{"formula": "Ag2Cl8RuTl", "sg": "P2/m, No. 10", "xc": "r2SCAN+rVV10", "field gradient Vzz (Tl) [×10²¹ V/m²]": 20.9, "field gradient's asymmetry (Tl)": 0.67, "field gradient Vzz (Ag) [×10²¹ V/m²]": 4.98, "field gradient's asymmetry (Ag)": 0.72, "field gradient Vzz (Ru) [×10²¹ V/m²]": -15.3, "field gradient's asymmetry (Ru)": 0.72}